Calculated properties

rhombohedral InCdSbTe (space group R3m, rhombohedral) by r2SCAN meta-GGA -> bulk modulus 42 GPa
Gd2Fe17C3 (space group R-3m) by r2SCAN meta-GGA -> bulk modulus 151 GPa
monoclinic FeCu2Na3O6 (space group C2/m, monoclinic) by r²SCAN+U -> bulk modulus 127 GPa
HfMnSb2 (space group P-3m1) by DFT (PBEsol) -> bulk modulus 75 GPa
hexagonal Rh3GdB2 (space group P6/mmm, hexagonal) by r²SCAN+rVV10 -> bulk modulus 225 GPa
hexagonal Cu3Sc2Si (space group P6_3/mmc, hexagonal) by r2SCAN meta-GGA -> bulk modulus 125 GPa
rhombohedral TiZrN2 (space group R-3m, rhombohedral) by DFT (PBEsol) -> bulk modulus 277 GPa
perovskite-type Rh3GdB by r²SCAN+rVV10 -> bulk modulus 197 GPa
monoclinic Sc5O6 (space group C2/m, monoclinic) by r2SCAN meta-GGA -> bulk modulus 166 GPa
rhombohedral V6Ta7 (space group R-3m, rhombohedral) by r2SCAN meta-GGA -> bulk modulus 208 GPa
AcMnO3 (space group Pm-3m) by r²SCAN+rVV10 -> bulk modulus 192 GPa
hexagonal Mo3KTe3 (space group P6_3/m, hexagonal) by r2SCAN meta-GGA -> bulk modulus 30 GPa
tetragonal Cu6YSi2 (space group I4/mmm, tetragonal) by r2SCAN meta-GGA -> bulk modulus 136 GPa
monoclinic Zr3AsTe3 (space group P2_1/m, monoclinic) by r²SCAN+rVV10 -> bulk modulus 61 GPa
γ-eucryptite (LiAlSiO4) (space group Pc) by r2SCAN meta-GGA -> bulk modulus 61 GPa
rhombohedral TaRbI6 (space group R-3, rhombohedral) by r²SCAN+rVV10 -> bulk modulus 13 GPa
Y2PdZn (space group Amm2) by r2SCAN meta-GGA -> bulk modulus 74 GPa
hexagonal In2Pd3Sr (space group P6/mmm, hexagonal) by r²SCAN+rVV10 -> bulk modulus 99 GPa
cubic Ta3HfN6 (space group Ia-3, cubic) by r2SCAN meta-GGA -> bulk modulus 280 GPa
rhombohedral HgMgTe2 (space group R3m, rhombohedral) by r2SCAN meta-GGA -> bulk modulus 39 GPa
layered hexagonal MoMgN2 by DFT (PBEsol) -> bulk modulus 261 GPa
orthorhombic CoMn2Ge (space group Imm2, orthorhombic) by r2SCAN meta-GGA -> bulk modulus 115 GPa
rhombohedral TiCaSb2 (space group R-3m, rhombohedral) by r²SCAN+rVV10 -> bulk modulus 61 GPa
distorted infinite-layer FeCaO2 by r²SCAN+U+rVV10 -> bulk modulus 113 GPa